Simulation summary

According to DFT (LDA), InGaTa2O8 (space group Cm) has an electron effective mass of 0.78 electron masses. According to DFT (r2SCAN), BaIrPb (space group P4/nmm) (at 8 GPa) has a reflectance at 589 nm of 51.14 %, a refractive index at 589 nm of 3.150, an extinction coefficient at 589 nm of 2.927 and a refractive index at 193 nm of 1.854.